DFT results

Within DFT-r2SCAN, Li1 P6 Zr5 [C2/m] is found to have an interband ε<sub>2</sub> at 0.5 eV of 29, an interband ε<sub>2</sub> at 0.75 eV of 22, an interband ε<sub>2</sub> at 1 eV of 15, an interband ε<sub>2</sub> at 1.25 eV of 11, an interband ε<sub>2</sub> at 1.5 eV of 9.4 and an interband ε<sub>2</sub> at 2 eV of 11.

Au6 Sc1 Y1 [Pmm2] was studied in DFT-r2SCAN, where its electric field gradient V<sub>zz</sub> at Y equals -1.36 ×10²¹ V/m², its asymmetry parameter η of the Y EFG tensor equals 0.97, its electric field gradient V<sub>zz</sub> at Sc equals 0.71 ×10²¹ V/m², its asymmetry parameter η of the Sc EFG tensor equals 0.60, its Sc quadrupolar coupling magnitude equals 3.79 MHz and its max. NQR freq. (Sc) equals 0.781 MHz.